When the reaction SiH2(g) + H* → SiH3* (insertion in a surface bond) at a surface Si atom on strained Si(001)-2x1:H (−1.5% in-plane, negative for compression) (2.29 nm² supercell) is calculated with r2SCAN+rVV10, the product-state bond length of the newly formed Si–Si bond is 2.33 Å and the Si-H bond length of the newly formed bond in the product is 1.49 Å.